First-principles data

crystal, symmetry, case, method, remark, result
gaseous tBuCOOH, -, name: pivalic acid, ωB97X-D3(BJ), -, C-H bond length 1.101 Å; shortest C-C bond length 1.527 Å; longest C-C bond length 1.540 Å; shortest C-O bond length 1.206 Å; longest C-O bond length 1.357 Å; O-H bond length 0.971 Å
breakup of the free negative ion HfH₃⁻ into HfH₂ and H⁻ fragments, -, -, ωB97M-V//ωB97X-D3(BJ), not checked against measurements; a ground state's spin is unsure; spin-contaminated, dissociation energy at 0 K 2.82 eV
gas-phase reaction SiH3CH3 → SiHCH3 + H2, -, -, transition-state theory on r2SCAN-D4//PBE0-D3(BJ) with Lindemann falloff, the same calculation in ωB97M-V missed its lab check on main-group rates; the saddle lies below the separated products, "log10 of the rate constant in s⁻¹ (300 °C, in 100 Pa of N2) -7.9"
reaction Mo(N(CH3)2)2* → Mo(CH3NCH2)(N(CH3)2)* + H* on Si-terminated hexagonal MoSi2(10-11), -, -, optB88-vdW//rev-vdW-DF2, "the same calculation in rev-vdW-DF2 missed its lab check; the barrier may be too low, as DFT didn't follow the whole path", activation barrier from the adsorbed reactant 0.99 eV
gas-phase dissociative ionization e⁻ + EtCp → C5H4⁺ (SMILES [C]1C=CC=C1) + C2H5 + 2 e⁻, -, parent molecule: ethylcyclopentadienyl radical, CCSD(T)//ωB97X-D3(BJ), not checked against measurements, thermochemical threshold energy at 0 K 13.05 eV
Ti₂CN, "I4₁/amd, tetragonal", "silicon diffusing interstitially, an ordered alloy", HSE06 on r2SCAN geometries, not checked against measurements; a hybrid on so coarse a k-mesh is unreliable in a metal, migration barrier (along [100]) 1.32 eV
Heusler YPd2Pb, Fm-3m, r2SCAN structure, HSE06 + Boltzmann transport with a constant mean free path, the same calculation in r2SCAN missed its lab check; the lattice has imaginary phonons at 295 K in one or more functionals, apparent carrier density from the size of the mean Hall coefficient at 295 K 2.16 ×10²² cm⁻³; Hall mobility at 295 K per nm of mean free path 2.15 cm²/(V s)
4H-SiC, P63mc, "Ag on Si's site, on the 2b site with 4 C neighbours at a mean 1.89 Å, with the pure elements as reservoirs", HSE, not checked against measurements, formation energy with Fermi level in mid gap 7.11 eV; most stable charge with Fermi level in mid gap -1 e; formation energy with Fermi level at valence band top (charge +1) 6.88 eV; formation energy with Fermi level at valence band top (charge 0) 7.21 eV; formation energy with Fermi level at valence band top (charge -1) 8.67 eV; formation energy with Fermi level at valence band top (charge -2) 10.74 eV
HF₂⁻ attack on Si(OH)₂F-H in water leading to Si–H cleavage, -, "3 further explicit waters, etchant at 1 mol/L, associative path", ωB97M-V/SMD//B3LYP-D4, this method missed its lab check, gas-phase electronic part of the Gibbs energy barrier at 25 °C -57.0 kJ/mol; continuum solvation part of the Gibbs energy barrier at 25 °C 50.4 kJ/mol; zero-point part of the Gibbs energy barrier at 25 °C 7.0 kJ/mol; thermal enthalpy part of the Gibbs energy barrier at 25 °C -2.5 kJ/mol; entropic (-TΔS) part of the Gibbs energy barrier at 25 °C 56.4 kJ/mol
bixbyite In₂O₃, -, "(C_O + C_O) complex, in its lowest form at each charge", DD-r2SCAN, not checked against measurements, "relaxation volume (charge +4, Fermi level at the valence band top) 21.6 Å³; relaxation volume (charge +4, Fermi level at the conduction band bottom) 44.3 Å³; slope of the formation energy with tensile biaxial strain in the (001) plane (charge +4, Fermi level at the valence band top, minimum over orientations) -259 meV/%; slope of the formation energy with tensile biaxial strain in the (001) plane (charge +4, Fermi level at the valence band top, maximum over orientations) -235 meV/%; slope of the formation energy with tensile strain under uniaxial stress along [110] (charge +4, Fermi level at the valence band top, minimum over orientations) -110 meV/%; slope of the formation energy with tensile strain under uniaxial stress along [110] (charge +4, Fermi level at the valence band top, maximum over orientations) -65 meV/%"
underdense amorphous InGaZnO₄ of density 5.24 g/cm³, -, "O atom (neighbours Ga at 1.78 Å (which has 4 O), Zn at 1.97 Å (4 O), Zn at 1.97 Å (3 O); 2.96 Å from the defect) at an O vacancy holding two H (charge 0; as two H on metals; the missing O was bonded to 2 Ga and 1 Zn; nearest metals Zn at 1.7 Å, Ga at 2.0 Å, Ga at 2.7 Å, Zn at 2.8 Å and Zn at 3.5 Å)", HSE06 on r2SCAN geometries, "such values missed their lab check; a learned potential made the glass; includes a lasting rearrangement of the glass; the sign means little, as η is near 1", quadrupole coupling C_Q of ¹⁷O 4.68 MHz; field-gradient asymmetry η 0.94
"amorphous multicomponent oxide with In, Ga and Zn cations in a mole ratio of 3:1:2", -, "O atom (bonded to 1 In and 3 Zn; 3.84 Å from the defect) at an O vacancy (charge +2; the missing O was bonded to 1 In, 1 Ga and 2 Zn; nearest metals Zn at 2.0 Å, Zn at 2.3 Å, In at 2.6 Å, Ga at 2.6 Å and In at 3.3 Å)", LAK on r2SCAN geometries, "such values missed their lab check; a learned potential made the glass; the sign means little, as η is near 1", quadrupole coupling C_Q of ¹⁷O 2.02 MHz
YAl₃N₄, "Cm, monoclinic", "Bᵢ center, an ordered alloy", DD-RSH-CAM, a charge may not be stable; a lower state may be missing; this method missed its lab check, transition level above valence band (-1/-2) 4.17 eV; transition level below conduction band (-1/-2) 0.10 eV
gas-phase ion-pair formation e⁻ + NEtMe2 → CH3N(CH2)CH2CH3⁺ + H⁻ + e⁻, -, parent molecule: ethyldimethylamine, B2GP-PLYP-D3(BJ)//ωB97X-D3(BJ), not checked against measurements, thermochemical threshold energy at 0 K 8.65 eV
amorphous In-Ga-Zn oxide (In:Ga:Zn = 10:1:1), -, "O atom (bonded to 3 In; 1.69 Å from the defect) at interstitial H (charge -1; as a hydroxyl; nearest metals In at 2.6 Å, In at 2.6 Å, In at 2.6 Å, In at 2.7 Å and In at 3.4 Å)", r²SCAN, "not checked against measurements; a learned potential made the glass; it may ionize in a larger cell; metals trap two of the electrons, and in HSE06 such forms are almost never as stable as charge +1; without the cell's charged background, about 0.2 eV higher per unit of positive charge; with the core hole its sign may differ", initial-state O 1s binding-energy shift (relative to its element's mean in the defect-free film) -0.09 eV; initial-state O 1s binding-energy shift (relative to the same atom without the defect) 0.02 eV
zinc-blende boron nitride, -, "substitutional Cu on the B site, lowest-energy configuration for each charge state", DD-r2SCAN, not checked against measurements, "relaxation volume (charge 0) 8.7 Å³; slope of the formation energy with tensile biaxial strain in the (001) plane (charge 0, minimum over orientations) -396 meV/%; slope of the formation energy with tensile biaxial strain in the (001) plane (charge 0, maximum over orientations) -324 meV/%; slope of the formation energy with tensile strain under uniaxial stress along [110] (charge 0, minimum over orientations) -260 meV/%; slope of the formation energy with tensile strain under uniaxial stress along [110] (charge 0, maximum over orientations) -140 meV/%"
perovskite cell of 8 CaTiO₃ units with co-substitution of 1 Ti by Ga and 1 O by F, -, "lowest arrangement found, stress-free, space group P1, pseudocubic axes a ≤ b ≤ c, single domain at 0 K and fixed strain", GGA-PBEsol, "the same calculation in r2SCAN+rVV10 missed its lab check; functionals disagree on how polar it is; the cell is polar, so this may be a frozen ferroelectric's response; r2SCAN+rVV10 overestimates undoped CaTiO3's permittivity", mean static permittivity 142; static permittivity along a 122; static permittivity along b 166; static permittivity along c 138
gas-phase reaction SiH2(NMe2)2 + H2O → SiH2(NMe2)(OH) + HNMe2, -, -, CCSD(T)//PBE0-D3(BJ), not checked against measurements; the barrier from the reactants' complex may be much higher, "activation enthalpy at 298 K (one step, from separated reactants) 65.5 kJ/mol"
the reaction CHNC(CH3)NC* + O* → CNC(CH3)NC* + OH* on Co(0001), -, -, RPBE//rev-vdW-DF2, -, activation barrier from the separately adsorbed reactants 1.00 eV
amorphous Ga-Zn mixed oxide with a molar Ga-to-Zn ratio of 2:1, -, "O atom (bonded to 3 Ga; 2.86 Å from the defect) at an O vacancy holding one H (charge -1; as H on metal; the missing O was bonded to 3 Ga; nearest metals Ga at 1.4 Å, Ga at 1.6 Å, Ga at 2.2 Å, Ga at 3.4 Å and Zn at 3.4 Å)", HSE06 on r2SCAN geometries, "such values missed their lab check; a learned potential made the glass; metals trap two of the electrons, and in HSE06 such forms are almost never as stable as charge +1", quadrupole coupling C_Q of ¹⁷O 5.71 MHz
4-atom Mo cluster on the W(110) surface, -, unreacted with the surface, RPBE, the same calculation in r2SCAN+rVV10 missed its lab check, energy of the heaped or upright form less the flat-lying form 2.25 eV
unsupported 6-cation-layer Hf₀.₅Zr₀.₅O₂ (110) slab cleaved from the tetragonal P42/nmc phase, -, "indexed on a 3.6 × 3.6 × 5.2 Å cell, Hf and Zr in alternate planes, with 1 HCl taken up on each face per 26 Å² cell", HSE06 on r2SCAN+rVV10 geometries, not checked against measurements, energy of the crystal that it was cut from relative to the bulk monoclinic (P21/c) phase 124.8 meV per cation
gas-phase reaction CoCp2 + NH3 → CoCp(NH2) + CpH, -, -, ωB97M-V//PBE0-D3(BJ), not checked against measurements; a ground state's spin is unsure; the products need a change of spin; the barrier from the reactants' complex may be much higher, "activation enthalpy at 298 K (one step, from separated reactants) 140.8 kJ/mol; Gibbs energy of activation at 298 K and 1 bar (one step, from separated reactants) 184 kJ/mol; Gibbs energy of activation at 500 K and 1 bar (one step, from separated reactants) 214 kJ/mol; Gibbs energy of activation at 700 K and 1 bar (one step, from separated reactants) 244 kJ/mol"
diamond (C), -, "Ga_C center, charge -1, no free-carrier scattering, 1e20 defects/cm³", HSE06 (partly with r2SCAN force constants) + T-matrix and Boltzmann transport, the same calculation in r2SCAN missed its lab check on dopants that give free carriers, mean phonon-defect scattering rate from the mass change alone (4 THz) 1.3 ns⁻¹; mean phonon-defect scattering rate from the mass change alone (6 THz) 10 ns⁻¹; mean phonon-defect scattering rate from the mass change alone (8 THz) 87 ns⁻¹; mean phonon-defect scattering rate from the mass change alone (12 THz) 280 ns⁻¹; mean phonon-defect scattering rate from the mass change alone (16 THz) 80 ns⁻¹; mean phonon-defect scattering rate from the mass change alone (24 THz) 74 ns⁻¹